r²SCAN gives a neutral La interstitial in La2PdSi3 (P6/mmm) (24-atom cell) a density of states N(E) averaged over approximately E_F ± 0.4 eV of 0.387 states/eV per atom.
HISS predicts that In1 Rh3 (I4/mmm) has a density of states N(E) averaged over approximately E_F ± 0.4 eV of 0.447 states/eV per atom.
BLYP gives Cr1 Ir2(10-10) surface (P-62m) (film 12.4 angstroms in thickness) a net magnetization of 0.2 μB per atom.
HSE gives the (010) surface of Ca3Mg2In3 (Immm) (12.3 Å film) a calculated E_g of 0.0 eV.